Simulation summary

Calculations on Sc3AlN4 (C2/m) with GGA-PBEsol yield an average bond length from Al to its 6 closest atoms of 2.153 Å.

Calculations on YScAl2N4 (Pmmm) with DFT-LDA yield an average bond length from Al to its 6 closest atoms of 2.203 Å.